compound; symmetry; functional; result
C12H2AgBr2N4; P-1; r2SCAN+rVV10; "C–H nearest-neighbor distance 1.08 Å; C–N nearest-neighbor distance 1.16 Å; C–C nearest-neighbor distance 1.37 Å; C–Br nearest-neighbor distance 1.89 Å; Ag–N nearest-neighbor distance 2.18 Å"
monoclinic Cr3Se4; -; DFT-r2SCAN; Cr–Se nearest-neighbor distance 2.50 Å
Ag2ZnIn2S5 (silver zinc indium sulfide); Cm; DFT-r2SCAN; "Zn–S nearest-neighbor distance 2.28 Å; In–S nearest-neighbor distance 2.45 Å; Ag–S nearest-neighbor distance 2.52 Å"
intermetallic Ca3Cu; Cmcm; r2SCAN+rVV10; Ca–Cu nearest-neighbor distance 2.97 Å
Ca2RhB; C2/m; r2SCAN+rVV10; "B–B nearest-neighbor distance 1.71 Å; Rh–B nearest-neighbor distance 2.06 Å; Ca–B nearest-neighbor distance 2.85 Å; Ca–Rh nearest-neighbor distance 2.88 Å"
Nb12O29 (niobium oxide); C2/m; DFT-r2SCAN; Nb–O nearest-neighbor distance 1.75 Å
CoSBr; Pmmn; r2SCAN+rVV10; "Co–S nearest-neighbor distance 2.23 Å; Co–Br nearest-neighbor distance 2.40 Å"
MnH10C8O12; P-1; r2SCAN+U+rVV10; "H–O nearest-neighbor distance 0.98 Å; C–O nearest-neighbor distance 1.24 Å; Mn–O nearest-neighbor distance 2.14 Å"
In2Se5 (indium selenide); Cc; r2SCAN+rVV10; "Se–Se nearest-neighbor distance 2.38 Å; In–Se nearest-neighbor distance 2.55 Å"
Hf2O9P2; Cmce; DFT-r2SCAN; "P–O nearest-neighbor distance 1.50 Å; Hf–O nearest-neighbor distance 1.93 Å"
LaCmO2Br2; P4mm; r2SCAN+rVV10; "Cm–O nearest-neighbor distance 2.34 Å; La–O nearest-neighbor distance 2.38 Å; Cm–Br nearest-neighbor distance 3.24 Å; La–Br nearest-neighbor distance 3.24 Å"
BaCoP (barium cobalt phosphide); P4/nmm; r2SCAN+rVV10; "Co–P nearest-neighbor distance 2.22 Å; Ba–P nearest-neighbor distance 3.22 Å"
HgCdTe2; P3m1; r2SCAN+rVV10; "Cd–Te nearest-neighbor distance 2.82 Å; Hg–Te nearest-neighbor distance 2.83 Å"
Y6FeSb2 (yttrium iron antimonide); P-62m; r2SCAN+rVV10; "Y–Fe nearest-neighbor distance 2.86 Å; Y–Sb nearest-neighbor distance 3.20 Å"
Hg4TeSeS2; I-42m; r2SCAN+rVV10; "Hg–S nearest-neighbor distance 2.58 Å; Hg–Se nearest-neighbor distance 2.66 Å; Hg–Te nearest-neighbor distance 2.79 Å"
Mn2CrSbO6; P21/c; r2SCAN+U; "Cr–O nearest-neighbor distance 1.98 Å; Sb–O nearest-neighbor distance 1.98 Å; Mn–O nearest-neighbor distance 2.13 Å"